Crystal	Symmetry	Method	Magnetic moment [μB per atom]
Ba2Gd(CO3)2F3	Pbcn, #60	r2SCAN	0.50
Y2UPu3N6	C2/m	r2SCAN	0.00
Ta2MnFe3	R-3m	r2SCAN	1.26
AgCrO4	Cmcm, #63	r2SCAN	0.00
GdY(PO4)2	I-4m2, #119	r2SCAN	0.58
Tl2AgBr2Cl2	Pmm2	r2SCAN+rVV10	0.00
La4MgCo	C2/c, #15	r2SCAN	0.09
Fe3Pd12Zn	P4/mmm	r2SCAN	0.86